Calculated properties

When ZnBeSe$_2$ (No. 115) is calculated with DFT-r2SCAN, the magnetic moment per atom is 0.00 μB per atom.